Computed values

1. rutile SnO2, missing oxygen atom adjacent to aluminum substituting for tin (v_O–Al_Sn), charge +2, spin 1/2, about Cs symmetry, nucleus: Sn with 6 O at 2.04 to 2.10 Å, 4.91 Å from the atom with the most spin, mean of 2 alike: r2SCAN on HSE06 geometries (remark: the isotropic part lacks core polarization) isotropic component of the tin-119 hyperfine tensor 16.9 MHz, axial hyperfine parameter b(¹¹⁹Sn) in A∥ = a + 2b -0.30 MHz